Calculated properties

[r2SCAN with the gap of HSE06, with independent particles] CaBi2O4 [C2/c]: 193 nm k value of the film = 1.10, refractive index n of the film at 193 nm = 2.24